With r2SCAN+rVV10, we obtain for the ligand transfer F* + AlCl(CH3)2 → CH3* + AlFCl(CH3), which hands CH3 to a top Ca atom (originally bonded to 7 F) on CaF2(111) (1.52 nm² cell) (remark: this method missed its lab check on barriers; a lower path may exist; no saddle was found; the barrier may be largely the molecule's release from another site) an E_a from the adsorbed state of 3.03 eV. Calculations on zinc hopping between interstitial positions in tungsten (Pm-3n, cubic) with RPBE on r2SCAN geometries (remark: not checked against measurements; activation energies built on it missed their lab check) yield a migration energy for three-dimensional diffusion of 0.32 eV. Calculations on the reaction Si-O + H2S → Si-SH + H-O of one molecule with one Si-O bond in a-SiOCN containing 11 at.% H (Si40O40N18C10H14 cell) (for cleavage of one 1.63 Å bond selected for a low transition-state energy, where the attacked Si has 4 O neighbors and the departing O has 2 Si neighbors, with an Si–O–Si angle of 156°) with r2SCAN+rVV10 (remark: not checked against measurements; the glass is a bond-switching model) yield a relative energy ΔE of the reactant complex (free gas + empty glass = 0) of -0.56 eV. With DLPNO-CCSD(T)/CBS//B3LYP-D4 plus ωB97M-V/SMD solvation, we obtain for the splitting of the Si–Br bond in Si(SiH3)3–Br (a cluster mimicking Si after halogen-based etching) on reaction with HF under aqueous conditions (extra explicit waters: 3, etchant: 1 M, mechanism: associative) (remark: this method missed its lab check; no saddle was found, so a constrained structure stands in for it) a G(TS2) − G(separated reactants) for the Si–Br bond-breaking step at 25 °C of 13.0 kJ mol⁻¹.